Simulation summary

- Ce2N10ZnZr5(0 0 1) (#8): DFT (r2SCAN) (remark: may be polar) specific surface energy 1.36 J/m²
- La2O6TiV(1 1 1) (#14): PET-MAD, on structures that it relaxed and DFT didn't (remark: on (111), next to V) activation energy for dissociative chemisorption of CH4(g) (ML potential energies and geometries) 0.34 eV, energy barrier for CH4(ads) dissociation from a machine learning force field (MLFF), with structures optimised by the same model 0.87 eV, transition-state energy for CH4 dissociation (MLIP energies and geometries) 0.34 eV
- B8La2O15 (#13): DFT (r2SCAN) volume per atom 8.7 Å³/atom
- NaCd26Se26I (F-43m): HSEsol net magnetization 0.00 μB/atom
- Ba3Ir2O9Zr (#194): DFT (r2SCAN) volume per atom 13.9 Å³/atom
- C2CoSc (#38): DFT (r2SCAN) ΔEf -0.35 eV/atom
- AlNi7P(1 1 5) (#47): RPBE (remark: relaxed again to a volume 10% larger than its try's) nitrogen adsorption energy calculated with the RPBE functional -0.08 eV, oxygen adsorption energy calculated with the RPBE functional -0.06 eV, RPBE adsorption energy difference E_ads(N) − E_ads(O) -0.02 eV
- Ge3Mn2O8 (#212): hybrid DFT (HSE06) site magnetic moment (max.) 4.07 μB, net magnetization 0.00 T, magnetic energy difference ΔE = E_other − EFM (lowest-energy other order) -29 meV per magnetic atom
- Pt5Bi2Sb4 (P-3m1), (0001) surface: r²SCAN+D4 specific surface energy 0.37 J/m²
- ClGaMgS2 (#150): r²SCAN+rVV10 ΔEf -1.41 eV/atom
- CTe3Zr5 (#25): DFT (r2SCAN) bulk modulus K 102 GPa
- MoO6Tl2 (#13): DFT (r2SCAN) volume per atom 13.3 Å³/atom
- Co5Pt2 (#12): DFT (r2SCAN) volume per atom 12.3 Å³/atom
- Ti6TaZn3Ga18 (R-3): RPBE hydrogen adsorption energy calculated with the RPBE functional -0.21 eV
- Mn6O8Ti (#225): DFT (r2SCAN) net magnetization 0.00 μB/atom
- Al5C4N5Si4 (#156): r²SCAN+rVV10 elastic modulus 380 GPa